Computed values

Calculations on the reaction Ru(CH2CHCH2)(CH2CHCH)(cod)* → Ru(CH2CHCH2)(cod)* + CH2CHCH* on Ru(0001) (cod: 1,5-cyclooctadiene) with harmonic transition-state theory on rev-vdW-DF2 (remark: this method missed its lab check on barriers) yield a log10 of the rate constant of the forward reaction in s⁻¹ at 200 °C of 6.0, a log10 of the rate constant of the forward reaction in s⁻¹ at 300 °C of 7.4, a log10 of the rate constant of the forward reaction in s⁻¹ at 400 °C of 8.3 and a log10 of the site-normalized backward rate constant in s⁻¹ at unit coverages, 300 °C of 5.4.

With harmonic transition-state theory on r²SCAN+rVV10//rev-vdW-DF2, we obtain for the reaction CHCCH* → CHC* + CH* on Si-terminated IrSi(011) (axes b < a < c) (remark: the same calculation in rev-vdW-DF2 missed its lab check on barriers) a log10 of the rate constant of the forward reaction in s⁻¹ at 200 °C of -6.4, a log10 of the rate constant of the forward reaction in s⁻¹ at 300 °C of -2.9, a log10 of the rate constant of the forward reaction in s⁻¹ at 400 °C of -0.4 and a log10 of the site-normalized backward rate constant in s⁻¹ at unit coverages, 300 °C of 3.6.